First-principles data

r2SCAN meta-GGA run on La2Ni4GeSb3 (112) (#99) (remark: on the NiGe side of (112), with the saddle 0.31 eV below the gas) finished: dissociative adsorption barrier of gas-phase H2O (r2SCAN) = 0.00 eV
r2SCAN meta-GGA run on Hf4ZrN5 (001) (#87) (remark: on (001), with the saddle 0.50 eV below the gas) finished: dissociative adsorption barrier of gas-phase H2O (r2SCAN) = 0.00 eV
r2SCAN meta-GGA run on Nb6Co16Ge7 (111) (#225) (remark: on the NbCo side of (111), with the saddle 0.60 eV below the gas) finished: dissociative adsorption barrier of gas-phase H2O (r2SCAN) = 0.00 eV
r2SCAN meta-GGA run on Hf3FeN (130) (#63) (remark: on (130), with the saddle 0.70 eV below the gas) finished: dissociative adsorption barrier of gas-phase H2O (r2SCAN) = 0.00 eV
r2SCAN meta-GGA run on L12 TiPt3 (Pm-3m), (111) surface (remark: on (111), with the saddle 0.46 eV below the gas) finished: dissociative adsorption barrier of gas-phase H2O (r2SCAN) = 0.00 eV
r2SCAN meta-GGA run on orthorhombic copper(II) sulfide (001) (#63) (remark: on the CuS side of (001), O next to Cu, H to S) finished: dissociative adsorption barrier of gas-phase H2O (r2SCAN) = 1.57 eV, energy barrier for H2O dissociation from the molecularly adsorbed state (r²SCAN) = 1.81 eV, ETS(H2O dissociation, r²SCAN) = 1.565 eV, r2SCAN dissociative adsorption energy of H2O (adjacent fragments) = 1.56 eV
r2SCAN meta-GGA run on HfTaC2 (R-3m), (10-14) surface (remark: on (10−14), with the saddle 0.40 eV below the gas) finished: dissociative adsorption barrier of gas-phase H2O (r2SCAN) = 0.00 eV
r2SCAN meta-GGA run on Cr3C (Pnma), (001) surface (remark: on (001), with the saddle 0.63 eV below the gas) finished: dissociative adsorption barrier of gas-phase H2O (r2SCAN) = 0.00 eV
r2SCAN meta-GGA run on ZrIn (P4/mmm), (101) surface (remark: on (101), with the saddle 0.40 eV below the gas) finished: dissociative adsorption barrier of gas-phase H2O (r2SCAN) = 0.00 eV
r2SCAN meta-GGA run on trititanium aluminide (0001) (#194) (remark: on (0001), with the saddle 0.87 eV below the gas) finished: dissociative adsorption barrier of gas-phase H2O (r2SCAN) = 0.00 eV
r2SCAN meta-GGA run on iridium (111) (remark: on (111)) finished: dissociative adsorption barrier of gas-phase H2O (r2SCAN) = 0.45 eV, energy barrier for H2O dissociation from the molecularly adsorbed state (r²SCAN) = 0.86 eV, ETS(H2O dissociation, r²SCAN) = 0.45 eV, r2SCAN dissociative adsorption energy of H2O (adjacent fragments) = -0.05 eV
r2SCAN meta-GGA run on Hf5CN4 (10-110) (#166) (remark: on (1 0 −1 10), with the saddle 0.57 eV below the gas) finished: dissociative adsorption barrier of gas-phase H2O (r2SCAN) = 0.00 eV
r2SCAN meta-GGA run on Ta4Nb3Co6 (R-3m), (0001) surface (remark: on the Nb side of (0001), with the saddle 0.58 eV below the gas) finished: dissociative adsorption barrier of gas-phase H2O (r2SCAN) = 0.00 eV
r2SCAN meta-GGA run on ScCoSn (101) (#62) (remark: on (101), with the saddle 0.65 eV below the gas) finished: dissociative adsorption barrier of gas-phase H2O (r2SCAN) = 0.00 eV
r2SCAN meta-GGA run on YRu2B2 (111) (#70) (remark: on (111), with the saddle 0.78 eV below the gas) finished: dissociative adsorption barrier of gas-phase H2O (r2SCAN) = 0.00 eV
r2SCAN meta-GGA run on CaNd5In3 (P-62m), (10-10) surface (remark: on the CaNdIn side of (10−10), with the saddle 0.76 eV below the gas) finished: dissociative adsorption barrier of gas-phase H2O (r2SCAN) = 0.00 eV
r2SCAN meta-GGA run on Ti4Fe (110) (#87) (remark: on (110), with the saddle 0.75 eV below the gas) finished: dissociative adsorption barrier of gas-phase H2O (r2SCAN) = 0.00 eV
r2SCAN meta-GGA run on Zr5As2Te4 (0001) (#166) (remark: on (0001), O nearest to Zr, H to Te) finished: dissociative adsorption barrier of gas-phase H2O (r2SCAN) = 3.09 eV
r2SCAN meta-GGA run on Fe3Ni12Ge (001) (#123) (remark: on the Ni side of (001), with the saddle 0.03 eV below the gas) finished: dissociative adsorption barrier of gas-phase H2O (r2SCAN) = 0.00 eV
r2SCAN meta-GGA run on Ac5SnTe4 (001) (#87) (remark: on (001), with the saddle 0.28 eV below the gas) finished: dissociative adsorption barrier of gas-phase H2O (r2SCAN) = 0.00 eV
r2SCAN meta-GGA run on RuBe3 (112) (#139) (remark: on (112), with the saddle 0.24 eV below the gas) finished: dissociative adsorption barrier of gas-phase H2O (r2SCAN) = 0.00 eV
r2SCAN meta-GGA run on Hf2Fe3Ir (P63/mmc), (10-10) surface (remark: on (10−10), with the saddle 0.85 eV below the gas) finished: dissociative adsorption barrier of gas-phase H2O (r2SCAN) = 0.00 eV
r2SCAN meta-GGA run on Zr4Cu3 (001) (#139) (remark: on the Zr side of (001), with the saddle 0.85 eV below the gas) finished: dissociative adsorption barrier of gas-phase H2O (r2SCAN) = 0.00 eV
r2SCAN meta-GGA run on Mn3Co3Ga2 (11-20) (#160) (remark: on (11−20)) finished: dissociative adsorption barrier of gas-phase H2O (r2SCAN) = 0.00 eV
r2SCAN meta-GGA run on Mn11Ge8 (001) (#62) (remark: on (001), with the saddle 0.08 eV below the gas) finished: dissociative adsorption barrier of gas-phase H2O (r2SCAN) = 0.00 eV
r2SCAN meta-GGA run on ScCoGe (101) (#62) (remark: on (101), with the saddle 0.73 eV below the gas) finished: dissociative adsorption barrier of gas-phase H2O (r2SCAN) = 0.00 eV
r2SCAN meta-GGA run on CaCu2Si (P63/mmc), (0001) surface (remark: on the Ca side of (0001), with the saddle 0.63 eV below the gas) finished: dissociative adsorption barrier of gas-phase H2O (r2SCAN) = 0.00 eV
r2SCAN meta-GGA run on Ta4Ru (11-20) (#166) (remark: on (11−20), with the saddle 0.53 eV below the gas) finished: dissociative adsorption barrier of gas-phase H2O (r2SCAN) = 0.00 eV
r2SCAN meta-GGA run on Na3SnSb3 (Cm), (001) surface (remark: on the second side of (001), with the saddle 0.03 eV below the gas) finished: dissociative adsorption barrier of gas-phase H2O (r2SCAN) = 0.00 eV
r2SCAN meta-GGA run on Hf4C3N (R-3m), (01-18) surface (remark: on (01−18), with the saddle 0.59 eV below the gas) finished: dissociative adsorption barrier of gas-phase H2O (r2SCAN) = 0.00 eV
r2SCAN meta-GGA run on Hf2CN (R-3m), (10-14) surface (remark: on (10−14), with the saddle 0.53 eV below the gas) finished: dissociative adsorption barrier of gas-phase H2O (r2SCAN) = 0.00 eV
r2SCAN meta-GGA run on Ga2GeTe (110) (#122) (remark: on (110), O next to Ga, H to Ge) finished: dissociative adsorption barrier of gas-phase H2O (r2SCAN) = 0.07 eV, energy barrier for H2O dissociation from the molecularly adsorbed state (r²SCAN) = 0.82 eV, ETS(H2O dissociation, r²SCAN) = 0.07 eV, r2SCAN dissociative adsorption energy of H2O (adjacent fragments) = -1.00 eV